## ordered Ga₀.₅Al₀.₅P [No. 156]
RPBE results
lowest ω_opt(Γ) (< 0 if imaginary): 92.80 cm⁻¹